DFT results

Mo4Sb2O17 (P-1) was studied in r2SCAN, where its shear modulus of elasticity equals 59 GPa and its Young's modulus of elasticity equals 133 GPa.